zinc blende aluminum monophosphide, -2% isotropic strain within the (001) plane by MACE-MPA-0 (machine-learned potential) → elastic strain energy 6.210 meV atom⁻¹, average of the two in-plane principal stresses (tension taken as positive) -2.460 GPa
YScGaN3 in P3m1, -2.25% biaxial strain in the (0001) plane, other dimensions held by PET-MAD-S 1.6 (machine-learned potential) → elastic strain energy 18.88 meV atom⁻¹, average of the two in-plane principal stresses (tension taken as positive) -12.10 GPa
orthorhombic Si2CSn in No. 42, +1% uniaxial strain parallel to [001] by r²SCAN → elastic strain energy 0.875 meV atom⁻¹, σ (uniaxial, tension positive) 1.580 GPa
hexagonal close-packed titanium, -1.6% isotropic strain within the (0001) plane by MEAM (force field) → elastic strain energy 5.691 meV atom⁻¹, average of the two in-plane principal stresses (tension taken as positive) -3.343 GPa
CsCl-type MgY, +2.4% axial strain along [110] at fixed cross-section by CHGNet 0.3.0 (machine-learned potential) → elastic strain energy 2.999 meV atom⁻¹, σ (uniaxial, tension positive) 1.391 GPa
Ge5Si in P3m1, +2.25% biaxial strain in the (11-20) plane by Tersoff (force field) → elastic strain energy 12.07 meV atom⁻¹, average of the two in-plane principal stresses (tension taken as positive) 3.728 GPa
zinc-blende InP in F-43m, -1.5% uniaxial strain along [001] by GFN1-xTB (tight binding) → elastic strain energy 0.861 meV atom⁻¹, σ (uniaxial, tension positive) -0.696 GPa
diamond-cubic germanium in No. 227, +1.5% isotropic strain within the (001) plane by PBE → elastic strain energy 3.676 meV atom⁻¹, average of the two in-plane principal stresses (tension taken as positive) 1.577 GPa
2H-zinc monosulfide, -3% isotropic strain within the (11-20) plane by PET-OMat-S+D3(BJ) (machine-learned potential) → elastic strain energy 14.50 meV atom⁻¹, average of the two in-plane principal stresses (tension taken as positive) -3.821 GPa
AlB2-type magnesium diboride, -1% uniaxial strain parallel to [11-20] by PET-OMat-S (machine-learned potential) → elastic strain energy 1.311 meV atom⁻¹, σ (uniaxial, tension positive) -4.273 GPa
alpha-calcium metal, [001]–[110] shear strain: +3% by MEAM (force field) → elastic strain energy 1.234 meV atom⁻¹, shear stress 0.303 GPa
C11b Ti2Pd, +1.5% (001) biaxial strain, out-of-plane dimension fixed by MACE-MPA-0 (machine-learned potential) → elastic strain energy 6.810 meV atom⁻¹, average of the two in-plane principal stresses (tension taken as positive) 4.356 GPa
antifluorite Na2Se in Fm-3m, +1.5% uniaxial strain along [001] by LDA → elastic strain energy 0.550 meV atom⁻¹, σ (uniaxial, tension positive) 0.630 GPa
2H-stannic sulfide in No. 164, -2.25% uniaxial strain parallel to [1-100] by PBEsol+D3 → elastic strain energy 4.073 meV atom⁻¹, σ (uniaxial, tension positive) -2.703 GPa
cooperite (platinous sulfide), -4.5% (001) biaxial strain, out-of-plane dimension fixed by PBE → elastic strain energy 66.76 meV atom⁻¹, average of the two in-plane principal stresses (tension taken as positive) -13.55 GPa
MgZnO2 in P4/mmm, -1.2% biaxial strain in the (001) plane by MS2 → elastic strain energy 2.592 meV atom⁻¹, average of the two in-plane principal stresses (tension taken as positive) -4.000 GPa
zinc blende gallium monoarsenide, +3% (111) biaxial strain, out-of-plane dimension fixed by PET-OMat-S (machine-learned potential) → elastic strain energy 18.88 meV atom⁻¹, average of the two in-plane principal stresses (tension taken as positive) 3.909 GPa
tetragonal ordered CdS0.5Se0.5 in No. 115, +1% uniaxial strain parallel to [001] by Stillinger-Weber (force field) → elastic strain energy 0.617 meV atom⁻¹, σ (uniaxial, tension positive) 0.758 GPa
tetragonal GaBAs2 in No. 115, -3.6% axial strain along [110] at fixed cross-section by SCAN → elastic strain energy 11.97 meV atom⁻¹, σ (uniaxial, tension positive) -6.180 GPa
hexagonal ordered Si0.5Ge0.5 in No. 187, -3.6% (10-10) biaxial strain, out-of-plane dimension fixed by r²SCAN → elastic strain energy 42.07 meV atom⁻¹, average of the two in-plane principal stresses (tension taken as positive) -9.328 GPa
AlB2-type niobium diboride, +0.5% uniaxial strain parallel to [0001] by MACE-MPA-0 (machine-learned potential) → elastic strain energy 0.180 meV atom⁻¹, σ (uniaxial, tension positive) 1.213 GPa
cubic lithium zinc nitride (LiZnN) in No. 216, +3% isotropic strain within the (111) plane by PET-OMAD-S+D3(BJ) (machine-learned potential) → elastic strain energy 13.24 meV atom⁻¹, average of the two in-plane principal stresses (tension taken as positive) 7.334 GPa
perovskite potassium metatantalate, -4.5% uniaxial strain parallel to [001] by r²SCAN → elastic strain energy 42.06 meV atom⁻¹, σ (uniaxial, tension positive) -24.77 GPa
tetragonal Sc2AlN3 in No. 139, +3% uniaxial strain parallel to [001] by PET-OMAD-S (machine-learned potential) → elastic strain energy 8.495 meV atom⁻¹, σ (uniaxial, tension positive) 8.361 GPa